Computed values

We ran r²SCAN on NiCu3 [C2/m, No. 12] and found that its unit-cell parameter a is 5.049 Å, its cell parameter along the b axis is 5.049 Å and its c-axis lattice parameter is 7.422 Å.
We ran DD-RSH-CAM on an Ag substitutional on Mg in Mg6SnO8 [Fm-3m, No. 225] (on 1 of 24 sublattice sites) (remark: doubtful) and found that its calculated largest gap near EF is 4.441 eV.